Calculated properties

trigonal TlAgPb2F6 in P-3m1; PBEsol; density: 7.87 g/cm³